First-principles data

formula; system; functional; remark; O 1s XPS binding energy referred to the vacuum level of the surface before adsorption and calibrated to a single measured peak [eV]; O 1s chemical shift referenced to the substrate's own O 1s line [eV]
amorphous SiO2 with 4.1 OH per nm²; "surface O atom (bonded to H and Si, and to Ti of the adsorbate; 0.4 Å below the adsorbate-free surface's top heavy atom) beside intact adsorbed TiF4, coverage 0.69 per nm²"; PBEsol ΔSCF on r2SCAN+rVV10 geometries; "its lab check passed, but had no case like this; one small patch, and a learned potential made the glass; the surface is metastable, as it has a lower form"; 539.42; 1.26